Simulation summary

1. m-hafnia, interstitial Co, spin-1/2 center with charge +2 and approximate inversion symmetry (C$_i$): r2SCAN on HSE06 geometries total cobalt spin population 1.01 electrons, total hafnium spin population 0.00 electrons, total oxygen spin population -0.01 electrons
2. bixbyite indium(III) oxide, Co substitutional on In, q = +1, S = 1/2, 6-fold coordinated In site with a mean O–In distance of 2.18 Å, approximate S$_6$ symmetry: PBEsol on HSE06 geometries total cobalt spin population 0.82 electrons, total indium spin population 0.01 electrons, total oxygen spin population 0.17 electrons
3. diamond cubic Si (Fd-3m), interstitial Co, charge +1, spin 1, about Td symmetry: r2SCAN on HSE06 geometries total cobalt spin population 1.64 electrons, total silicon spin population 0.36 electrons
4. wurtzite GaN (P63mc), Co on Ga's site, charge -1, spin 3/2, about C3v symmetry: HSE06 total cobalt spin population 2.67 electrons, total gallium spin population 0.05 electrons, total nitrogen spin population 0.28 electrons
5. wurtzite ZnO (P63mc), Co on Zn's site, charge +1, spin 2, about Cs symmetry: DD-PBE0 on HSE06 geometries total cobalt spin population 3.13 electrons, total oxygen spin population 0.82 electrons, total zinc spin population 0.06 electrons
6. β-Ga2O3 (C2/m), Co on Ga's site, charge -1, spin 3/2, on the Ga site with 6 O at a mean 2.00 Å, about Cs symmetry: HSE06 total cobalt spin population 2.74 electrons, total gallium spin population 0.01 electrons, total oxygen spin population 0.25 electrons